r²SCAN predicts that the 60 Zn atoms in amorphous gallium-zinc oxide (1:5 Ga:Zn) (defect-free, quenched sample 2) (remark: not checked against measurements; a learned potential made the glass) has a standard deviation over atoms of the initial-state Zn 1s shift of 0.38 eV, a lowest initial-state Zn 1s binding-energy shift (relative to their mean) of -0.84 eV and a highest initial-state Zn 1s binding-energy shift (relative to their mean) of 1.25 eV.

optB86b-vdW on r²SCAN geometries gives vacancy-mediated migration of cobalt in nickel monoaluminide (NiAl) in Pm-3m (on Ni's site, paired with a vacancy of Ni) (remark: not checked against measurements; an upper bound; activation energies built on it missed their lab check) a migration barrier (in all three dimensions) of 2.96 eV and a top of the highest hop in which the guest moves (above the lowest guest-vacancy pair) of 2.98 eV.